Computed values

tetragonal Zr2Au (I4/mcm) by mTASK -> density of states within about 0.2 eV of the Fermi energy 1.066 states/eV per atom
monoclinic Li2TeIBr5 (Cm), +1% uniaxial strain along [100] by HSE06+D3 -> calculated bandgap 2.78 eV
Zr4PdHg (P4/mmm) by HSE (remark: without LO-TO splitting) -> highest-frequency Γ mode without LO–TO splitting 222 cm⁻¹
tetragonal Ta2RhCu (P4/mmm) by LDA -> ΔHf -0.15 eV atom⁻¹
tetragonal Y2CoPtB (P4/mmm) by MACE-MPA-0 (machine-learned potential) -> bulk modulus B 102 GPa
triclinic AuSH (P-1) by rev-vdW-DF2 -> calculated smallest direct gap 1.360 eV
tetragonal HfTiN2O (I4mm) by r²SCAN (remark: doubtful) -> directionally averaged hole effective mass (harmonic mean) 0.556 m_0
tetragonal Pt2ZnCu5 (I4/mmm) by HSE12 -> calculated bandgap 0.00 eV